compound & theory & remark & valence offset (film less substrate) [eV] & conduction offset (film less substrate) [eV] \\
\hline
P$\bar{4}$m2 AlGaAs$_{2}$(100) [zincblende (110)]/P$\bar{4}$m2 Ga$_{2}$AsP(112) [zincblende (110)] heterojunction, coincidence cell 4 & r2SCAN+rVV10 with HSE06 band edges & not checked against measurements & -0.06 & -0.07 \\